First-principles data

With r2SCAN meta-GGA, we obtain for the (110) surface of AgPbSn (Fmmm) (9.9 Å film) (remark: doubtful) a density of states N(E) averaged over approximately E$_{F}$ ± 0.2 eV of 0.426 states/eV per atom.

With MACE-MPA-0 (machine-learned potential), we obtain for IrCo3Si4 (R3) a formation energy of -0.6 eV/atom.

Calculations on PtBaP (#198) with r2SCAN meta-GGA yield a density of states N(E) averaged over approximately E$_{F}$ ± 0.4 eV of 0.376 states/eV per atom.

Calculations on the (001) NaCl-type LiI surface (11.8 Å thick) with RPBE yield a valence band maximum below the vacuum level of 5.9 eV. Experimentally, LiI (Fm-3m) has an ionisation energy of 7.3 eV (photoemission threshold).

Calculations on NbTiZrN$_{3}$ (#44) with DFT (PBE) yield a density of states N(E) averaged over approximately E$_{F}$ ± 0.2 eV of 0.403 states/eV per atom.

With DFT (PBE), we obtain for Ge$_{Ga}$ in a sheet of GaSe (site fraction 1/18) an energy of substitution of 1.6 eV.

With MEAM (force field), we obtain for the (11$\bar{2}$0) CoFe$_{2}$Mn surface (#156) (6.1 Å thick) a surface energy per unit area of 2.1 J/m².

Calculations on Bi$_{Sb}$ in NiAs-type PdSb (site fraction 1/16) with DFT (PBEsol) yield a density of states N(E) averaged over approximately E$_{F}$ ± 0.4 eV of 0.466 states/eV per atom.